Simulation summary

Q: What does r2SCAN with hybrid band edges give for an a-Si0.7Sr0.3O1.7 gate dielectric on InAs (remark: a learned potential made the glass; this method failed its lab check)?
A: The CBO (insulator relative to the semiconductor) is 4.005 eV and the VBO (semiconductor relative to the insulator) is 3.683 eV.

Task: estimate the r2SCAN+rVV10 result for TiSi2(021) [Cmcm] on rhombohedral LaAlO3(11-20) (remark: this method failed a lab check: work of separation).
Answer: work of separation W_sep 1.35 J/m^2